## ordered In₀.₅Al₀.₅P₀.₇₅Sb₀.₂₅ (R3m)
MACE-MPA-0 (machine-learned potential) results
bulk modulus B: 70 GPa